Simulation summary

When the reaction Al(CH3)2* → AlCH3* + CH3* (decomposition of an adsorbed fragment; the group's CH3 moves to a surface Ga atom that is two bonds from its site, and its Al atom bonds to a surface As atom that is bonded to its site) at a threefold atom at the trench's edge and the dimer atom that it bears (Ga-CH3 and As-Al(CH3)2) on otherwise bare β2(2×4)-reconstructed GaAs(001) surface (2.55 nm² supercell) is calculated with r2SCAN+rVV10 (remark: the surface rearranged as it relaxed), the C-Ga bond length of the newly formed bond in the product is 1.96 Å and the Al-As bond length of the newly formed bond in the product is 2.38 Å.